scalar-relativistic r2SCAN run on free pair of neutral silicon and nickel atoms, lowest state found, V(r)/(Z_1Z_2e²/4πε_0r) (remark: not checked against measurements) finished: screening function at an interatomic distance of 1.8 Å = -0.000840
HSE06 run on cubic diamond (carbon), interstitial fluorine atom, in the lowest-energy configuration along its migration path (remark: the same calculation in r2SCAN missed its lab check) finished: relaxation volume (charge state +1, electron reservoir at the VBM) = 10.1 Å3, relaxation volume at charge +1, Fermi level at the bottom of the conduction band = 11.0 Å3
HSE06 run on diamond cubic elemental silicon, complex formed by a substitutional platinum impurity and an interstitial oxygen atom, charge -1, spin 1/2, about Cs symmetry, nucleus: Si with 4 Si at 2.33 to 2.37 Å, 3.99 Å from the atom with the most spin, mean of 2 alike (remark: sensitive to the k-mesh) finished: integrated spin magnetization in the atom's Voronoi volume = 0.020 electrons, atomic s spin population ρs (PAW sphere) = 0.002 electrons, l = 1 component of the spin population in the atom's PAW sphere = 0.009 electrons
r²SCAN run on monoclinic hafnium(IV) oxide, nitrogen atom occupying an oxygen lattice site, O site type: 3 × Hf at mean 2.08 Å, spin polarization 0 μB at q = +3 and 1 μB at q = +2, metastable minimum used for q = +2 (remark: one charge is never the lowest (negative U); a lower electronic state was found; such energies were too low in their lab check) finished: vertical PL energy, conduction band electron captured by the defect at q = +3 = 0.28 eV
PBE0-D3(BJ)//ωB97X-D3(BJ) run on the gas-phase dissociative electron attachment e⁻ + RhOF2 → RhF2⁻ + O (remark: not checked against measurements) finished: thermodynamic threshold (T = 0 K) = 0.60 eV
collision-limit rate theory on ωB97M-V//ωB97X-D3(BJ) run on the gas-phase protolysis Co(acac)2 + N2H4 → Co(NH2NH)(acac) + Hacac, Hacac: acetylacetone (enol), acac: acetylacetonate (remark: this method missed its lab check on rates; no saddle was found, and the real rate may be far lower; a ground state's spin is unsure) finished: base-10 logarithm of an upper limit to the limiting high-pressure rate constant k∞ in cm³ molecule⁻¹ s⁻¹ at 100 °C = -26.7, base-10 logarithm of an upper limit to the limiting high-pressure rate constant k∞ in cm³ molecule⁻¹ s⁻¹ at 200 °C = -22.5, base-10 logarithm of an upper limit to the limiting high-pressure rate constant k∞ in cm³ molecule⁻¹ s⁻¹ at 300 °C = -19.7, base-10 logarithm of an upper limit to the limiting high-pressure rate constant k∞ in cm³ molecule⁻¹ s⁻¹ at 400 °C = -17.8
r2SCAN ΔSCF on r2SCAN+rVV10 geometries run on dried amorphous SiO2, with strained, exposed Si and 1.4 free OH per nm², Si atom (bonded to 3 C and N) of intact adsorbed trimethyl(pyrrolidino)silane, coverage 0.69 per nm² (remark: its lab check passed, but had no case like this; one small patch, and a learned potential made the glass; the surface is metastable, as it has a lower form) finished: Si 2p3/2 binding energy (referenced to the vacuum level of the adsorbate-free surface, calibrated to one measured line) = 107.23 eV, Si 2p3/2 core-level shift with respect to the substrate line = -1.58 eV, initial-state contribution to the substrate-referenced silicon 2p3/2 binding-energy shift = -1.09 eV, Si 2p3/2 XPS shift due to final-state effects, measured from the substrate's own peak = -0.49 eV
HSE06 run on hydrogen on oxygen's site in a stack of monoclinic ZrO₂(010) sandwiched between TiN(001) electrodes with 5.5 more oxygen atoms per nm², distance to the outermost electrode plane 10.0 Å, interface 1, in ZrO₂ (monoclinic), coordination 3 Zr, sheet density 9.2×10¹³ cm⁻² (remark: one site in one model) finished: defect charge state q at the Fermi level of the electrode = 1 e, Bader electron transfer from the defect to the electrode = 0.38, minimum bond length at the H atom (H–Zr bond) = 2.13 Å, Bader charge of the H atom = -0.63 e
HSE06 run on α-SnO [P4/nmm], Bi on Sn's site, with the pure elements as reservoirs (remark: an unsure finite-size correction; not checked against measurements) finished: defect formation enthalpy with the Fermi energy at midgap = 1.24 eV, defect charge state q (EF at midgap) = 1 e, E_f(q = +1, EF = E_VBM) = 1.07 eV
PBEsol + non-self-consistent spin-orbit coupling on rescaled r2SCAN geometries run on moly disilicide [No. 139], free-standing (101) nanofilm (thickness 2.96 nm), 30-atomic-layer slab, both surfaces Si-terminated, unrelaxed spacing of 0.99 Å to the subsurface Mo layer, T = 300 K, transport along [010] (remark: not checked against measurements) finished: ballistic conductance normalised to width = 10.2 G₀/nm, ballistic conductance normalised to cross-sectional area = 0.266 ×10¹⁵ S/m², (G_bal/A)/(G_bal/A)_bulk = 2.28, conductivity relative to bulk at the same constant relaxation time = 1.58
r2SCAN+rVV10 run on α-PbO₂-structured TiO₂ with 1 Ti replaced by Y and 1 O replaced by Cl in a cell of 8 formula units, most stable configuration found, fully relaxed cell (remark: this method missed its lab check; the α-PbO2-type cell is partly reconstructed; functionals give different forms of the α-PbO2-type cell; these methods wrongly put other TiO2 phases below rutile; the α-PbO2-type cell's phonons weren't tested) finished: E_rel (rutile reference) = 16.4 meV per formula unit
B2GP-PLYP-D3(BJ)//ωB97X-D3(BJ) run on the gas-phase dissociation NbF2Cl → NbFCl + F (remark: not checked against measurements) finished: 0 K bond dissociation energy = 5.87 eV
rev-vdW-DF2 run on substitutional S atom in the top layer of Ru(0001) (remark: this method missed its lab check on pure metals) finished: substitution energy of S for Ru (S referenced to gas-phase H₂S minus H₂, Ru to solid Ru) = -0.71 eV, energy of segregation from the corresponding site 4.2 Å deep to this site (negative if favorable) = -2.51 eV
r²SCAN run on amorphous oxide of In and Ga in the atomic ratio 3:1, In atom (bonded to 6 O; 3.80 Å from the defect) at an O vacancy holding two H (charge 0; as two H on metals; the missing O was bonded to 3 In; nearest metals In at 1.9 Å, In at 2.1 Å, In at 2.1 Å, In at 3.7 Å and In at 3.7 Å) (remark: such values missed their lab check, which had only other elements; a learned potential made the glass) finished: ¹¹⁵In quadrupolar coupling constant C_Q = 200 MHz, quadrupolar asymmetry parameter ηQ = 0.81
transition-state theory on HSE06-D3(BJ)//r2SCAN+rVV10 run on amorphous Al2O3 with 7.2 OH per nm², Si3H8 adsorbed, 1.11 nm² cell, gas at 10 Pa (remark: not checked against measurements; includes a surface proton's move; one patch of a glass that a learned potential made; the slab has a lower form) finished: lg θeq for molecular adsorption at 250 °C, with no reactions considered = -4.3
rev-vdW-DF2 run on substitutional Sb at the Sc site 0.2 Å below the Al/Sc-terminated Al₃Sc(111) surface, structural relaxation displaces antimony from the site (remark: this method missed its lab check on pure metals) finished: formation energy of substitutional Sb at the Sc site relative to SbH₃(g) − 3/2 H₂(g) and Sc(s) = 0.03 eV, energy of segregation from the corresponding site 4.9 Å deep to this site (negative if favorable) = -2.23 eV